the reaction CH3CH2OH* → CH3CH2O* + H* on Ir(111) precovered with 11.6 F per nm², 1.03 nm² cell / rev-vdW-DF2 (remark: not checked against measurements) / reaction energy at infinite separation of the adsorbed species: 0.71 eV
the reaction CoCp(CO)2(g) + Si2H6(g) → CoSi2(s) + 5/2 C2H2(g) + 2 CO(g) + 3 H2(g) / ωB97M-V with measured sublimation enthalpies and rev-vdW-DF2's formation energy of the solid (remark: this method missed its lab check) / 298 K reaction enthalpy: 2.74 eV
interstitial O in amorphous Ga-Zn oxide (Ga:Zn = 2:1), at a site where it rests at charge 0 as a peroxide ion, with O bonded to Ga at 1.94 Å, Ga at 1.96 Å, and O bonded to Ga at 1.89 Å, Zn at 2.33 Å / DD-PBE0 (remark: a learned potential made the glass; not checked against measurements, and a related check on crystals missed; one site in one model) / (0/2−) thermodynamic transition level below the conduction band edge: 2.27 eV / (0/2−) thermodynamic transition level above the valence band edge: 1.97 eV
H2O adsorbed on α-cristobalite SiO2(101) with 4.9 OCH3 per nm², coverage 0.61 per nm², intact / ωB97M-V//r2SCAN+rVV10 (remark: not checked against measurements; at best metastable, as a reacted form is lower in r2SCAN+rVV10) / E_ads (negative for stable adsorption): -0.44 eV
•Si≡Si3 defect near the HfO2/Si(001) interface, 0.6 Å into the Si from interface 1, the upper (001) face of Si against HfO2, total charge +1, reaction: among the atoms of Si-H + H on an anion, a step that breaks Si-H and O-H and forms Si-H and O-H / r2SCAN + harmonic transition-state theory (remark: one path at one site in one model; a more direct path may be much lower; the end is hardly a minimum; the end differs between HSE06 and r2SCAN; only H's modes are counted; no tunnelling; the same calculation in HSE06 missed its lab check) / kinetic isotope effect on the reverse rate constant, kH/kD, at 125 °C: 1.5 / kinetic isotope effect on the reverse rate constant, kH/kD, at 400 °C: 1.4
In-Ga-Zn oxide (amorphous, 1:3:2 metal atomic ratio), O atom (bonded to 1 In and 2 Ga at 1.82 to 2.09 Å), quenched structure 2, no defects / LAK on r2SCAN geometries (remark: such values missed their lab check; a learned potential made the glass) / oxygen-17 quadrupolar coupling C_Q: 4.05 MHz
In-Ga-Zn oxide (amorphous, 2:1:1 metal atomic ratio), O atom (bonded to 1 In and 4 Zn; 3.73 Å from the defect) at an O vacancy (charge 0; the missing O was bonded to 2 In and 1 Ga; nearest metals Ga at 1.6 Å, In at 1.9 Å, In at 2.6 Å, Zn at 2.7 Å and Zn at 2.9 Å) / r²SCAN (remark: not checked against measurements; a learned potential made the glass; with the core hole its sign may differ) / O 1s binding energy shift without final-state effects, relative to the O average in the defect-free film: -0.21 eV / initial-state O 1s core-level binding energy shift relative to the same atom in the defect-free structure: -0.09 eV
unsupported 8-cation-layer (101) slab cleaved from ferroelectric o-HfO2 (Pca21), polar c axis, 3 HCl adsorbed on each surface per 36 Å² cell, surfaces labeled by the as-cut polarization / r2SCAN+rVV10 (remark: not checked against measurements; the film left that phase as it relaxed, and what it became depends on the search) / mean bond length of Cl bound to 1 cation (at the polarization's negative face): 2.48 Å / mean Bader charge of Cl bound to 1 cation (at the polarization's negative face): -0.65 e / mean bond length of chlorine with 2 cation neighbours on the negatively polarised face: 2.56 Å / mean Bader charge qB of chlorine with 2 cation neighbours at the negatively polarised face: -0.67 e / mean bond length of oxygen with 3 cation neighbours on the negatively polarised face: 2.10 Å / mean Bader charge qB of oxygen with 3 cation neighbours at the negatively polarised face: -1.31 e
amorphous InGaZnO4 of low density (5.53 g/cm³), O atom (neighbours Zn at 1.87 Å (which has 4 O), In at 2.06 Å (5 O), In at 2.13 Å (6 O)), defect-free, quenched sample 2, 1 eV broadening, energy scale calibrated to ZnO's measured peak / LAK with a full core hole on r2SCAN geometries (remark: such values missed their lab check; a learned potential made the glass) / oxygen K-edge XAS onset (0.25 Mb cross-section threshold): 531.57 eV / centre of gravity of the oxygen K-edge X-ray absorption spectrum over 528–548 eV: 538.22 eV / oxygen K-edge absorption peak energy (1st of 2 peaks): 533.0 eV / O K-edge absorption peak energy (2nd of 2 peaks): 537.3 eV
theta-aluminum(III) oxide, H(i) defect, most favourable atomic arrangement for each defect charge / HSE06 (remark: not checked against measurements) / V_rel (q = -1, EF = VBM): 5.6 Å^3 / charge-state -1 relaxation volume, Fermi level pinned to the conduction band edge: -1.7 Å^3 / linear strain dependence of the formation energy under in-plane biaxial tension on (001), defect charge -1, Fermi level pinned at the valence band edge: -60 meV/% / strain derivative of the defect formation energy under uniaxial tension along [100], charge state -1, Fermi level at the VBM: -48 meV/%
conversion of adsorbed CHCHCHCHCC and adsorbed oxygen into adsorbed CCHCHCHCC and adsorbed OH on Mo(111) / rev-vdW-DF2 / C–H distance in the transition state, breaking bond: 1.39 Å / length of the forming H-O bond in the transition state: 1.28 Å / imaginary frequency of the transition state (magnitude, rigid slab): 1376 cm⁻¹ / Q_ads^TS (Bader, net): -3.31 e / zero-point vibrational energy correction to the forward reaction barrier: -0.10 eV
amorphous indium zinc oxide with an atomic In:Zn ratio of 1:3, O atom (bonded to 2 In and 2 Zn; 3.27 Å from the defect) at interstitial H (charge -1; as H on metal; nearest metals Zn at 1.7 Å, Zn at 1.7 Å, Zn at 2.9 Å, In at 2.9 Å and Zn at 3.1 Å) / LAK on r2SCAN geometries (remark: such values missed their lab check; a learned potential made the glass; usually not the lowest form at this charge) / oxygen-17 quadrupolar coupling C_Q: 2.70 MHz
Me3Ga adsorbed on adsorbate-free Pt(111), coverage 0.94 per nm², reacted: split into GaCH3 (on Pt) and 2 × CH3 (on Pt), 2 Ga-C bonds opened / r2SCAN+rVV10 / ΔEc,nl on adsorption (nonlocal dispersion term): -0.59 eV
an O vacancy with added 2 F near the interface of amorphous HfO2 on amorphous InGaZn4O7, 0.2 Å into the amorphous HfO2 from interface 1 / r²SCAN (remark: one site in one model; not checked against measurements) / Eb relative to 2 free F atoms (positive if bound), at fixed charge q = 0: 11.94 eV
hafnium zirconate (HfZrO4) [No. 7], nearest-neighbor W(Hf)–V(Zr) pair, ordered alloy, lowest-energy configuration for each charge state / DD-r2SCAN (remark: not checked against measurements) / (2−/3−) thermodynamic transition level above the valence band edge: 3.86 eV / pressure dependence of the (-2/-3) level above EV, d(ET − EV)/dP: 0 meV/GPa / pressure coefficient of the (-2/-3) transition level relative to the conduction band, as depth below the CBM: 13 meV/GPa
hydroxylated β-Ga2O3(010) (5.8 terminal OH/nm², 5.8 bridging OH/nm²), N atom (in C6H18HfN3; bonded to 2 C and Hf, and to Ga of the surface) of the adsorbed product of the step O-H* + Hf(NMe2)4 → O-Hf(NMe2)3* + HNMe2, at a coverage of 0.73/nm² / r2SCAN ΔSCF on r2SCAN+rVV10 geometries (remark: not checked against measurements; the product may have lower forms) / N 1s binding energy minus that of N bonded to 2 C and one Hf in Hf(NMe2)4 gas: -0.28 eV / initial-state N 1s CLS vs N bonded to 2 C and Hf in Hf(NMe2)4(g): 0.78 eV / final-state contribution to the N 1s binding energy shift relative to N bonded to 2 C and Hf in gas-phase Hf(NMe2)4: -1.06 eV
oxygen vacancy near the a-HfO2/a-In3GaZn2O8 interface, 1.7 Å from interface 1 in a-In3GaZn2O8, coordinated by 1 Ga, 2 In and 1 Zn / HSE06 (remark: one site in one model) / net spin polarization N↑ − N↓ in charge state +2: 0.00 μ_B / d_min(In–In) across the vacancy, q = +2: 3.58 Å
the reaction NO* → N* + O* on Ru/Si-terminated CsCl-type RuSi(110) / rev-vdW-DF2 / N–O distance in the transition state, breaking bond: 1.70 Å / imaginary frequency of the transition state (magnitude, rigid slab): 310 cm⁻¹ / Q_ads^TS (Bader, net): -2.00 e / zero-point vibrational energy correction to the forward reaction barrier: -0.07 eV
hydrogen-occupied oxygen vacancy (one H) in a-In-Ga-Zn-O, metal atomic ratio In:Ga:Zn = 1:4:1, mean over sites, Fermi level at the conduction band minimum, against ½O2 and ½H2 / HSE06 (remark: a learned potential made the glass; not checked against measurements; some of its traps are shallow in r2SCAN, and may ionise in a larger cell) / ΔEf (charge -1): 4.63 eV
reaction Ti(cyclo[CCHCHCHCH])(Cp)* → Ti(Cp)* + cyclo[CCHCHCHCH]* on Si-terminated C54-TiSi2(111) / harmonic transition-state theory on RPBE//rev-vdW-DF2 / log10 of the rate constant of the forward reaction in s⁻¹ at 200 °C: 5.3 / log10 of the rate constant of the forward reaction in s⁻¹ at 300 °C: 6.8 / log10 of the rate constant of the forward reaction in s⁻¹ at 400 °C: 7.9
clean Ru(0001), reaction HfI4 → HfI3* + I* at a full inhibitor layer of trimethoxy(propyl)silane (bound by Si(nPr)(OMe)3 → SiC6H15O3* + ½ H2; 1.9 per nm²), less one molecule per cell,, 1.57 nm² surface unit cell / optB88-vdW//r2SCAN+rVV10 (remark: not checked against measurements) / energy change of reaction from isolated reactants to adsorbed products: -4.25 eV
4H-carborundum, Mg(Si) defect, Si_k site, net magnetic moment 2 μB when the charge is 0 and 1 μB when it is -1 / r²SCAN (remark: such energies were too low in their lab check) / Eem^vert (e⁻ capture, initial q = 0): 1.96 eV / vertical optical transition energy for electron ionization at q = -1: 2.37 eV / vertical transition energy for radiative hole capture, initial charge state -1: 0.24 eV / vertical hole photoionization energy of the defect in charge state 0: 0.65 eV
extra Co atom in hydrogenated amorphous silicon carbide (SiC:H) with 42% H, EF = E_CBM − Eg/2 / r²SCAN (remark: not checked against measurements; the glass is a bond-switching model) / preferred charge state: 0.00 e
CHC adlayer on the Si-terminated TaSi2(10-12) surface, 1.53 nm² surface supercell / optB88-vdW//rev-vdW-DF2 (remark: not checked against measurements) / adsorbate formation energy averaged over the layer, 0.7 nm⁻², with chemical potentials set by CH4(g) and H2(g): 2.11 eV / adsorbate formation energy averaged over the layer, 2.6 nm⁻², with chemical potentials set by CH4(g) and H2(g): 2.26 eV / adsorbate formation energy averaged over the layer, 3.9 nm⁻², with chemical potentials set by CH4(g) and H2(g): 2.30 eV / adsorbate formation energy averaged over the layer, 4.6 nm⁻², with chemical potentials set by CH4(g) and H2(g): 2.46 eV